{"formula": "reaction Ir(hfac)(CO)2(g) + (CH3)2NNH2(g) → Ir(s) + 2 CF3CHO(g) + CH3NCH2(g) + HCN(g) + 2 CO(g) + 1/2 H2(g)", "case": "hfac: hexafluoroacetylacetonate", "xc": "RPBE//rev-vdW-DF2", "remark": "this method missed its lab check, putting depositions too far uphill", "ZPE-uncorrected reaction energy (electronic energies only) [eV]": 3.10, "reaction free energy at 200 °C with each gas at 1 bar [eV]": -0.99, "reaction free energy at 300 °C with each gas at 1 bar [eV]": -1.73, "reaction free energy at 400 °C with each gas at 1 bar [eV]": -2.48}